compound; space group; case; theory; remark; result
In2Ba3O6; I4/mmm, #139; -1.5% uniaxial deformation along [100]; r2SCAN; -; "hole effective mass (harmonic mean over directions) 0.934 mₑ; energy relative to the unstrained structure 0.838 meV per atom; σ_uniaxial (tensile > 0) -0.941 GPa"
Ti7HfO16; P1, #1; +1% uniaxial deformation along [001]; GW (G0W0 from r²SCAN); -; calculated E_g 3.9 eV
In2SnGeGa2Se6; Amm2; +2.25% biaxial strain in the (001) plane; HSE12s; -; density of states within about 0.4 eV of the Fermi energy 0.349 states/eV per atom
ZrGeO4; P-4m2, #115; -; r2SCAN; doubtful; hole effective mass (harmonic mean over directions) 1.576 mₑ
CeAs5; P21/m, #11; at 4.5 GPa; PBEsol; -; "unit-cell edge length a 4.622 Å; length of lattice vector b 9.943 Å; lattice parameter c 5.694 Å; density 7.050 g/cm^3; mean nearest-neighbour distance 2.526 Å; minimum first-shell coordination distance d_min of Ce 2.842 Å"
VZr2S4Se2; Cm, #8; -; r²SCAN+D3(BJ); -; mean distance d_avg of the 6 nearest atoms from the V site 2.480 Å
Zn2Ba; C2/c, #15; -; HSE06; doubtful: it includes the strain energy of another functional's geometry; heat of formation -0.2 eV atom⁻¹
Y2C; R-3m, #166; -; PBEsol; -; "density of states within about 0.2 eV of the Fermi energy 0.932 states/eV per atom; mean Fermi velocity ⟨v_F⟩ 2.288 10⁵ m/s; shear modulus (VRH average) 27.26 GPa; E_Hill 71.43 GPa; c11 143.6 GPa; c12 51.26 GPa"